r2SCAN gives rock-salt TiC in Fm-3m a ρ(300 K) of 12 μΩ cm. Experimentally, it has a resistivity of 58.8 μΩ cm (298 K).
PBEsol predicts that HfNb2CN2 in P-3m1 has a ρ(300 K) of 42 μΩ cm.
PBEsol predicts that cubic sodium auride (NaAu) in Fd-3m (remark: doubtful) has a ρ(300 K) of 16 μΩ cm.
PBEsol gives tetragonal WMoGe2Si2 in P4mm a ρ(300 K) of 18 μΩ cm.
PBEsol predicts that gamma-molybdenum monocarbide has a ρ(300 K) of 8 μΩ cm. As measured, MoC (hexagonal) has a resistivity of 50 μΩ cm.
PBEsol predicts that hexagonal Ta2MoN3 in P-6 has a ρ(300 K) of 41 μΩ cm.
r2SCAN gives cubic TaMo in Pm-3m a ρ(300 K) of 5 μΩ cm.
PBEsol predicts that B2 IrAl in Pm-3m (-0.5% biaxial strain in the (001) plane) has a ρ(300 K) of 4 μΩ cm.